DFT results

Formula; Space group; System; Theory; Remark; Result
Zr4Co7Ge6 (zirconium cobalt germanide); Im-3m; Cd-on-Zr substitution (Cd_Zr), 1 in 8; HSE06; doubtful: the average over energy may be far from the value at the Fermi level itself, and can even change the other way; DOS within ~0.4 eV of E_F 0.156 states/eV per atom
copper(II) stannate; Pmma; -; rev-vdW-DF2; -; "DOS within ~0.4 eV of E_F 0.455 states/eV per atom; spin polarization around the Fermi energy -52.12 %; largest single-site spin moment (m_max) 0.581 Bohr magnetons"
SrRh6As4 (strontium rhodium arsenide); P-6m2; neutral antisite As on the Rh sublattice (As_Rh) (12-fold site), 33-atom cell; r²SCAN; -; DOS within ~0.4 eV of E_F 0.460 states/eV per atom
Ni3Sn; P63/mmc; Lu substituting for Sn, 1 in 6; PBEsol; -; DOS within ~0.4 eV of E_F 0.854 states/eV per atom
Sn4AsSeS2; P2/m; I-on-S substitution (I_S) (site 1 of 2), 1 in 8; r²SCAN; -; DOS within ~0.4 eV of E_F 0.290 states/eV per atom
YPdZn4 intermetallic; F-43m; Ta-on-Y substitution (Ta_Y), 1 in 4; r²SCAN; -; DOS within ~0.4 eV of E_F 0.396 states/eV per atom
NbRh3 intermetallic; Pm-3m; Sb-on-Nb substitution (Sb_Nb), 11.1% Sb; HSE06; -; DOS within ~0.4 eV of E_F 0.398 states/eV per atom
In2Te; P-3m1; neutral In interstitial, 54-atom cell; HSE06; doubtful; DOS within ~0.4 eV of E_F 0.260 states/eV per atom
Mg7Sc intermetallic; Fm-3m; Hf-on-Sc substitution (Hf_Sc), 1 in 8; r2SCAN+SOC; -; DOS within ~0.4 eV of E_F 0.679 states/eV per atom
Nb5WC3; P3m1; neutral Nb-on-W antisite, 36-atom cell; r2SCAN+SOC; -; DOS within ~0.4 eV of E_F 0.389 states/eV per atom
CsCl-type iron monosilicide; -; -; SG4; -; DOS within ~0.4 eV of E_F 0.492 states/eV per atom
Sr2CaPt4Ga3; P-4m2; neutral Sr vacancy, 30-atom cell; r²SCAN; -; DOS within ~0.4 eV of E_F 0.439 states/eV per atom
Ba2Sn2Sb3 (barium tin antimonide); P-1; neutral antisite Sn on the Sb sublattice (Sn_Sb) (site 2 of 3), 28-atom cell; rMS-RPBEl; -; DOS within ~0.4 eV of E_F 0.323 states/eV per atom
cubic Laves phase ScCo2; -; neutral vacant Sc site (Va_Sc), 24-atom cell; BEEF-vdW; -; "DOS within ~0.4 eV of E_F 1.165 states/eV per atom; spin polarization around the Fermi energy -55.63 %; net spin magnetic moment per cell 16.58 Bohr magnetons; largest single-site spin moment (m_max) 1.439 Bohr magnetons"
Ti3Se4 (titanium selenide); P63/m; Hf-on-Ti substitution (Hf_Ti), 1 in 12; rMS-RPBEl; doubtful: the average over energy may be far from the value at the Fermi level itself, and can even change the other way; DOS within ~0.4 eV of E_F 0.570 states/eV per atom
SrCoRuGe2; I-4m2; -; GAM; -; DOS within ~0.4 eV of E_F 0.562 states/eV per atom
Ag5Al7 intermetallic; Pm; neutral vacant Ag site (Va_Ag) (site 3 of 4), 24-atom cell; MS-B86bl; -; DOS within ~0.4 eV of E_F 0.298 states/eV per atom
SnSi5C3Ge3; Pmm2; neutral vacant C site (Va_C) (site 3 of 3), 48-atom cell; r2SCAN+SOC; -; DOS within ~0.4 eV of E_F 0.141 states/eV per atom
Nb3NiSe6; P6322; Ga substituting for Ni, 1 in 4; BEEF-vdW; not the ground state; "DOS within ~0.4 eV of E_F 0.589 states/eV per atom; spin polarization around the Fermi energy 0.07 %; net spin magnetic moment per cell 4.583 Bohr magnetons; largest single-site spin moment (m_max) 0.810 Bohr magnetons"
Hf2Ge (hafnium germanide); I4/mcm; Be-on-Ge substitution (Be_Ge), 12.5% Be; HSE06; -; DOS within ~0.4 eV of E_F 0.423 states/eV per atom
Y3NiCu2Al3; P-62m; -; PBEsol; -; DOS within ~0.4 eV of E_F 0.744 states/eV per atom
La4Zn3Ga intermetallic; R-3m; Y-on-La substitution (Y_La) (next to 1 Ga and 7 Zn), 1 in 16; r²SCAN; -; DOS within ~0.4 eV of E_F 0.891 states/eV per atom
Hf4ZnN2S; P-6m2; neutral vacant S site (Va_S), 32-atom cell; PBEsol; -; DOS within ~0.4 eV of E_F 0.340 states/eV per atom
OsO2BrCl; Fmm2; -; rev-vdW-DF2; doubtful: it relaxed to a cell whose proportions differ from the given one's by over 8%; "DOS within ~0.4 eV of E_F 0.680 states/eV per atom; energy of mixing ΔE_mix (reference states: OsO2Cl2 and OsO2Br2, both in space group I4/mmm) 0.060 meV per atom"